compound, space group, system, theory, remark, result
"freestanding HfO2 membrane with (100) faces and 6 cation layers, derived from the antipolar orthorhombic Pbca polymorph", -, "10.0 × 5.2 × 5.0 Å cell setting, surface peroxide formed by adding 1 O per face per 26 Å² cell", r2SCAN+rVV10, not checked against measurements, average bond length in cation layer 1 from the surface (averaged over both surfaces) 2.117 Å; average bond length in cation layer 2 from the surface (averaged over both surfaces) 2.108 Å; average bond length in cation layer 3 from the surface (averaged over both surfaces) 2.131 Å
amorphous InGaZnO4 quenched at 270 K/ps, -, "O atom (of a hydroxyl; neighbours Zn at 1.97 Å (which has 5 O), In at 2.13 Å (6 O); H at 0.984 Å; 0.98 Å from the defect) at interstitial H (charge +1; as a hydroxyl; nearest metals Zn at 2.3 Å, In at 2.6 Å, Ga at 2.6 Å, Zn at 2.7 Å and In at 3.0 Å)", r2SCAN ΔSCF, "a learned potential made the glass; without the cell's charged background, about 0.2 eV higher per unit of positive charge", "O 1s chemical shift in binding energy, referenced to the average of all O sites in the defect-free film 0.35 eV"
"Si(100)-(2×1), with one H on each dimer atom", -, "band of the Mo-Cl stretch of Cl bonded to Mo (mixed with the motion of the slab's own bonds; one mode per cell) at the reacting site after the step Si-H* + MoCl5 → Si-MoCl4* + HCl, 1.2 nm² cell", PBEsol, "the product may have lower forms; less sure, as it couples to atoms that were held", harmonic wavenumber 297 cm-1
breakdown of CCCCC already adsorbed on iridium (211) into CCCC* and adsorbed C, -, -, optB88-vdW//rev-vdW-DF2, not checked against measurements, ΔE of reaction with adsorbates at infinite separation -0.05 eV
aqueous cleavage of the Si-O bond of SiH2(OH)-OSiH3 (a cluster model of hydrogen silsesquioxane) by acid hydrolysis with H3O⁺, -, "3 additional explicit H₂O, etchant at 1 mol L⁻¹, associative reaction path", ωB97M-V/SMD//B3LYP-D4, "this method missed its lab check; the change with temperature is unreliable; probably too high, as the hydronium must stay beside the bond", "free energy of activation ΔG_act (80 °C, max. rise from reactants or any prior minimum) 89.8 kJ/mol; log10 of the reaction rate per bond in 1/s from the Eyring equation at 80 °C with 1 M etchant -0.4; free energy of activation ΔG_act (160 °C, max. rise from reactants or any prior minimum) 105.5 kJ/mol; log10 of the reaction rate per bond in 1/s from the Eyring equation at 160 °C with 1 M etchant 0.2"
cubic ruthenium monosilicide (RuSi), Pm-3m, sulfur interstitial migration, r2SCAN+rVV10 on rescaled r2SCAN geometries, "not checked against measurements; the small cell strains the interstitial, raising its energy; the small cell strains the saddle, raising its energy", migration barrier for 3D diffusion without ZPE correction 1.08 eV; ZPE-corrected 3D migration barrier (ZPE from r2SCAN) 1.07 eV
adsorbed Si atom on the mixed Si–V termination of C40-type VSi2(11-20), -, "unreconstructed surface, lowest-energy termination", PBEsol, the same calculation in r2SCAN missed its lab check on pure metals' adatoms; this ideal face wouldn't be stable in equilibrium, migration barrier along [001] 1.52 eV; migration barrier across [001] 0.96 eV
cubic nickel monoaluminide (NiAl), Pm-3m, "substitutional molybdenum on the nickel site, chemical potentials bounded by the elemental phases or spontaneous vacancy formation, competing compounds not considered", RPBE on r2SCAN geometries, not checked against measurements, "E_sol(Mo), Ni-rich, μ_Mo = E_bulk(Mo) 1.78 eV; E_sol(Mo), Al-rich, μ_Mo = E_bulk(Mo) 0.74 eV"
L12 LaSn3, Pm-3m, r2SCAN structure, PBEsol + Boltzmann transport with a constant mean free path, the same calculation in r2SCAN missed its lab check, 1/(e·abs(mean R_H)) at 295 K 23.1 ×10²² cm⁻³; Hall mobility at 295 K normalized to a 1 nm mean free path 0.279 cm²/(V s)
clean Ru(0001) surface, -, "tetrakis(tert-butoxo)hafnium adsorbed on a full inhibitor layer of butanethiol (bound by BuSH → C4H9S* + ½ H2; 5.7 per nm²), less one molecule per cell,, 1.57 nm² supercell", transition-state theory on optB88-vdW//r2SCAN+rVV10, not checked against measurements; with estimated vibrations, common logarithm of k_des in s⁻¹ for the molecularly adsorbed species leaving intact at 150 °C 8.6; common logarithm of k_des in s⁻¹ for the molecularly adsorbed species leaving intact at 250 °C 10.9; common logarithm of k_des in s⁻¹ for the molecularly adsorbed species leaving intact at 350 °C 12.5
"multilayer MoS2 (layers: 5, stacking: AbA BcB AbA BaB AbA)", -, "stacking order: bottom → top, anions: uppercase", r2SCAN+rVV10, not checked against measurements, mean electrostatic potential at the atomic positions in layer 2 referenced to that in layer 1 (bottom layer counted first) -46.0 mV; sheet density of electrons donated by layer 1 to layer 2 above 1.70 ×10¹² cm⁻²; mean electrostatic potential at the atomic positions in layer 3 referenced to that in layer 2 (bottom layer counted first) 54.6 mV; sheet density of electrons donated by layer 2 to layer 3 above -1.78 ×10¹² cm⁻²; mean electrostatic potential at the atomic positions in layer 4 referenced to that in layer 3 (bottom layer counted first) -0.6 mV; sheet density of electrons donated by layer 3 to layer 4 above 0.03 ×10¹² cm⁻²
scandium trialuminide (Al3Sc), -, "(332) facet, L12 structure, unreconstructed, vicinal to (111), lowest-energy edge termination in PBEsol at midway chemical potentials, whose least coordinated atom is Al with 7 neighbours, with 0.33 fewer Sc atoms per period than the crystal and its terraces would have", RPBE on rescaled PBEsol geometries, not checked against measurements, work function φ 4.08 eV
CH3CHCH2 adsorbed on Mo(110), -, -, detailed balance with unit sticking on optB88-vdW//rev-vdW-DF2, the same calculation in rev-vdW-DF2 missed its lab check on binding energies, lg(k_des/s⁻¹) at T = 200 °C 0.3; lg(k_des/s⁻¹) at T = 300 °C 3.4; lg(k_des/s⁻¹) at T = 400 °C 5.5
loss of H⁺ from the neutral complex [NbO(C2O4)(OH)(H2O)2] to give [NbO(C2O4)(OH)2(H2O)]⁻ in water, -, "ligand, in any protonation state: oxalate", PBE0-D3(BJ)/SMD//B3LYP-D4 with no outer waters and a literature proton hydration energy, the same calculation in ωB97M-V/SMD missed its lab check; the method's mean absolute error on like measurements is 4.1 log units, pK_a at 25 °C -1.9
As in place of one Si atom in the top plane of the Si-terminated PtSi(011) surface, -, axes b < a < c, rev-vdW-DF2, -, h_As above the clean-surface top atomic plane 0.21 Å; off-centre displacement of the arsenic atom 0.21 Å; shortest d(As–Pt) 2.57 Å; shortest d(As–Si) 2.85 Å; Bader charge on As 0.21 e; largest shift in a host atom's position 0.05 Å
CdI2-type hafnium disulfide, -, substitutional nitrogen on the sulfur site, HSE06, -, minimum N–Hf interatomic distance in charge state -1 2.04 Å; off-center displacement of N (charge state -1) 0.67 Å